compound	symmetry	method	highest thickness-shear piezoelectric coupling K² [%]	thin-film piezo coefficient e31f (max.) [C/m²]	energy-harvesting figure of merit FOM_max [GPa]
TiGeSe₄	Cmc2₁	r²SCAN+rVV10 and r²SCAN	1.5	0.15	0.26